First-principles data

formula & space group & theory & result \\
\hline
Ag$_{2}$PTeSe$_{4}$ & P1, #1 & r2SCAN+rVV10 & Bader partial charge averaged over Ag sites 0.34 e; Bader partial charge averaged over P sites 0.41 e; Bader partial charge averaged over Te sites 0.55 e; Bader partial charge averaged over Se sites -0.41 e \\
lead tin sulfide PbSn$_{3}$S$_{4}$ & Pm, #6 & r2SCAN+rVV10 & shortest Sn–S bond length 2.55 Å; shortest Pb–S bond length 2.76 Å \\
potassium mercury phosphide K$_{4}$HgP$_{2}$ & R$\bar{3}$m, #166 & r2SCAN+rVV10 & shortest Hg–P bond length 2.39 Å; shortest K–P bond length 3.20 Å \\
Sc$_{5}$Si$_{2}$Bi$_{2}$ & Cmce, #64 & r2SCAN meta-GGA & unscreened Drude plasma energy 1.75 eV; lowest unscreened intraband plasma energy over electric-field directions 1.00 eV; lowest plasmon energy ħω_pl 15.59 eV; percentage of solar radiation absorbed by an opaque slab 53 %; visible transmittance T$_{vis}$ at a film thickness of 10 nm 31 %; energy width ΔE of the hyperbolic window 0.00 eV \\
GeVO4 & I-4 & r2SCAN+U & ⟨V$_{Bader}$⟩(Ge) 8.3 Å^3; ⟨V$_{Bader}$⟩(V) 8.6 Å^3; ⟨V$_{Bader}$⟩(O) 19.4 Å^3 \\
scandium manganese tin germanide ScMn$_{6}$Sn$_{2}$Ge$_{4}$ & P6/mmm, #191 & r2SCAN meta-GGA & magnetization M 0.00 μB per atom \\
Ba3Zn2Ge3 & Cmcm & r2SCAN meta-GGA & ε$_{2}$^inter(3 eV) 16; ε$_{2}$^inter(5 eV) 5.9 \\
Zr$_{4}$Ru$_{5}$Sn intermetallic & P4/mmm, #123 & r2SCAN meta-GGA & cell volume per atom 17.1 Å³ per atom \\